First-principles data

At the r2SCAN level, the chlorine interstitial in TiAl3 in I4/mmm (at 1 bar Cl2, assuming no compound formation) (remark: not checked against measurements) shows a base-10 logarithm of the solid solubility of chlorine at 100 °C in atoms per matrix atom of -55.1, a base-10 logarithm of the solid solubility of chlorine at 400 °C in atoms per matrix atom of -32.7 and a base-10 logarithm of the solid solubility of chlorine at 800 °C in atoms per matrix atom of -22.3. At the RPBE on rescaled r2SCAN geometries level, the chlorine interstitial in TaN in P-62m (Cl pushes one N aside and takes its lattice position, Cl2 atmosphere at 1 bar, barring compound formation) (remark: not checked against measurements; the small cell strains the interstitial, raising its energy) shows a base-10 logarithm of the solid solubility of chlorine at 100 °C in atoms per matrix atom of -97.6, a base-10 logarithm of the solid solubility of chlorine at 400 °C in atoms per matrix atom of -56.2 and a base-10 logarithm of the solid solubility of chlorine at 800 °C in atoms per matrix atom of -37.0. According to r2SCAN, the chlorine interstitial in Ru2Al3 in I4/mmm (in 1 bar HCl + 1 bar H2, provided no compound precipitates) (remark: not checked against measurements) has a base-10 logarithm of the solid solubility of chlorine at 100 °C in atoms per matrix atom of -76.2, a base-10 logarithm of the solid solubility of chlorine at 400 °C in atoms per matrix atom of -44.9 and a base-10 logarithm of the solid solubility of chlorine at 800 °C in atoms per matrix atom of -30.2. According to PBEsol on rescaled r2SCAN geometries, the chlorine interstitial in IrAl in Pm-3m (at 1 bar Cl2, assuming no compound formation) (remark: not checked against measurements; the real crystal is probably full of vacancies, unlike this ideal one; the small cell strains the interstitial, raising its energy) has a base-10 logarithm of the solid solubility of chlorine at 100 °C in atoms per matrix atom of -110.2, a base-10 logarithm of the solid solubility of chlorine at 400 °C in atoms per matrix atom of -63.0 and a base-10 logarithm of the solid solubility of chlorine at 800 °C in atoms per matrix atom of -41.1.